Formula & Theory & Remark & Mass per unit volume [g/cm³] & Elastic modulus [GPa] & Average cation coordination number & Average bond distance [Å] & ΔE$_{form}$ [eV/atom] \\
\hline
amorphous SiNaO$_x$ (Si:Na = 94:6) & r²SCAN+rVV10 & a learned potential made the glass & 2.234 & 67.4 & 4.04 & 1.679 & -2.94 \\